interstitial N near the interface of amorphous SiO2 on amorphous InGaZnO4, 1.8 Å into the amorphous InGaZnO4 from interface 2, bonded to 1 Ga + 2 O at charge +3, bonded to 1 In + 1 O + 1 Si + 1 Zn at charge -1 by HSE06 (remark: one site in one model; this method missed its lab check) → isotropic N-14 hyperfine coupling of the atom with the most spin (charge state +1) 26.6 MHz